Ba₆PtAu₂ [P2₁/c] by DFT (r2SCAN) => Ba-5d N(EF) per eV per Ba atom 0.81, Pt-5d N(EF) per eV per Pt atom 0.058, Au-5d N(EF) per eV per Au atom 0.028
NaInBr3 [R3] by r²SCAN+rVV10 => average Na Bader charge 0.88 e, average In Bader charge 1.14 e, average Br Bader charge -0.67 e
LaZn3Ga [I4mm] by DFT (r2SCAN) => bulk modulus K 78 GPa
Y₂IrGe₆ [Cmce] by DFT (r2SCAN) => principal component of the electric field gradient at the yttrium site -6.74 ×10²¹ V/m², electric field gradient asymmetry η at the yttrium nucleus 0.05